DFT results

HSE06 run on 4H-SiC (space group P63mc), vanadium (V, which isn't a vacancy) on Si's site next to interstitial C, 4H polytype, charge +2, spin 1/2, on the quasi-cubic site of Si, about Cs symmetry, nucleus: Si with 4 C at 1.86 to 1.92 Å, 3.55 Å from the atom with the most spin, mean of 2 alike finished: net spin on the atom (in its Voronoi cell) = 0.031 electrons, net s spin on the atom (in its PAW sphere) = 0.006 electrons, net p spin on the atom (in its PAW sphere) = 0.017 electrons, net d spin on the atom (in its PAW sphere) = 0.004 electrons
r2SCAN on HSE06 geometries run on ferroelectric orthorhombic HfO₂, substitutional Ti on the Hf site (TiHf), charge -1, spin 1/2, about C1 symmetry, nucleus: Hf with 7 O at 2.05 to 2.29 Å, 3.37 Å from the atom with the most spin (remark: the electron may be partly the host's own) finished: net spin on the atom (in its Voronoi cell) = 0.003 electrons
r2SCAN on HSE06 geometries run on monoclinic ZrO2 (space group P21/c), Ir on Zr's site, charge 0, spin 1/2, about C1 symmetry, nucleus: Zr with 7 O at 2.06 to 2.32 Å, 3.36 Å from the atom with the most spin finished: net spin on the atom (in its Voronoi cell) = 0.001 electrons
DD-PBE0 on HSE06 geometries run on alpha-Al₂O₃ (space group R-3c), substitutional Y on the Al site next to substitutional Cl on the O site (YAl–ClO), charge 0, spin 1/2, about C1 symmetry, nucleus: Al with 6 O at 1.83 to 2.02 Å, 2.89 Å from the atom with the most spin (remark: this charge is never the stable one) finished: net spin on the atom (in its Voronoi cell) = 0.008 electrons